{"formula": "orthorhombic ytterbium orthoaluminate", "xc": "r²SCAN", "K0 [GPa]": 217}
{"formula": "Eu4Sb2O", "sg": "No. 139", "xc": "r²SCAN", "K0 [GPa]": 49}
{"formula": "Sc2TlC", "sg": "No. 194", "xc": "r²SCAN", "K0 [GPa]": 90}
{"formula": "Ba2PtCu", "sg": "R3m", "xc": "r²SCAN", "K0 [GPa]": 20}